{"compound": "stishovite (SiO2)", "space_group": "P42/mnm", "system": "(100) surface, 18.9 Å film", "method": "BKS (force field)", "surface energy [J/m²]": 3.05, "experimental value": "SiO2 (amorphous): mean surface energy = 0.27 J/m² (surface enthalpy)"}
{"compound": "3C-AlN", "system": "(110) surface, 20.1 Å thick film", "method": "CHGNet 0.3.0 (machine-learned potential)", "surface energy [J/m²]": 1.64}
{"compound": "Na3SbS4", "space_group": "#217", "system": "(001) surface, 14.2 Å thick film", "method": "PET-OMAD-S+D3(BJ) (machine-learned potential)", "surface energy [J/m²]": 0.51}
{"compound": "SrAgNiAs2 (strontium silver nickel arsenide)", "space_group": "#119", "system": "(100) surface, 4.3 Å thick film", "method": "DFT (PBE)", "remark": "doubtful: it includes the strain energy of another functional's geometry", "surface energy [J/m²]": 0.58}
{"compound": "PbSnSb2 (lead tin antimonide)", "space_group": "#160", "system": "(11-20) surface, 8.3 Å thick film", "method": "DFT (PBEsol)", "remark": "doubtful: it includes the strain energy of another functional's geometry", "surface energy [J/m²]": 0.35}
{"compound": "AuSn4 intermetallic", "space_group": "#68", "system": "(110) surface, 5.7 Å thick film", "method": "DFT-LDA", "surface energy [J/m²]": 0.55}
{"compound": "wurtzite CdS", "space_group": "P63mc", "system": "(10-10) surface, 7.2 Å film", "method": "PET-OMAD-S+D3(BJ) (machine-learned potential)", "surface energy [J/m²]": 0.59}
{"compound": "beta-Sn3N4", "system": "(0001) surface, 3.5 Å thick film", "method": "DFT (r2SCAN)", "surface energy [J/m²]": 0.99}
{"compound": "TiTaC2 (titanium tantalum carbide)", "space_group": "#166", "system": "(11-20) surface, 4.6 Å thick film", "method": "MACE-MPA-0 (machine-learned potential)", "surface energy [J/m²]": 3.23}
{"compound": "Mo3CrN4 (molybdenum chromium nitride)", "space_group": "#164", "system": "(10-10) surface, 12.2 Å thick film", "method": "DFT (PBEsol)", "remark": "doubtful", "surface energy [J/m²]": 2.29}
{"compound": "Nb4C3 (niobium carbide)", "space_group": "#160", "system": "(11-20) surface, 7.8 Å thick film", "method": "MACE-MPA-0 (machine-learned potential)", "surface energy [J/m²]": 2.61}
{"compound": "Ba2OS", "space_group": "#166", "system": "(11-20) surface, 6.2 Å thick film", "method": "optB86b-vdW", "remark": "doubtful: it includes the strain energy of another functional's geometry", "surface energy [J/m²]": 0.80}